formula  space group  system  theory  remark  result
Si  -  sulfur-indium pair (SSi–InSi), μ$_{tot}$(q = +1) = 0 μB, μ$_{tot}$(q = 0) = 1 μB  HSE06  -  (+/0) donor level above the valence band 0.95 eV; (+/0) donor level below the conduction band 0.18 eV
α-Al$_2$O$_3$  #167  arsenic substituting for aluminum (AsAl), μ$_{tot}$(q = 0) = 0 μB, μ$_{tot}$(q = -1) = 1 μB  r²SCAN  this method missed its lab check  (0/-) acceptor level above the valence band 5.23 eV; (0/-) acceptor level below the conduction band 1.92 eV
A-type La$_2$O$_3$  -  strontium-silicon pair (SrLa–SiLa), lowest-energy configuration for each charge state  DD-r2SCAN  its two charges lie on unlike sites or axes; not checked against measurements  (0/2-) transition level above the valence band 5.42 eV; pressure coefficient of ε(0/-2) − E$_V$ 33 meV/GPa; linear pressure coefficient of E$_{CBM}$ − ε(0/-2) -30 meV/GPa